When Mg substituting for Si in orthorhombic PtSi [Pnma] (1 in 16) is calculated with HSE06 (remark: doubtful: it includes the strain energy of another functional's geometry), the substitution energy E_sub is -0.84 eV.

When Mg10LaPd2 [Fmmm] is calculated with BEEF-vdW, the density of electronic states g(E) within roughly 0.4 eV on either side of the Fermi level is 0.540 states/eV per atom.

We ran r²SCAN on Hf3ZrZn2In5 [Pm, monoclinic] and found that its volume per atom is 20.5 Å³ per atom.

When a two-dimensional crystal of ordered WS1.4Se0.6 is calculated with LDA (remark: doubtful), the ionisation energy is 5.66 eV.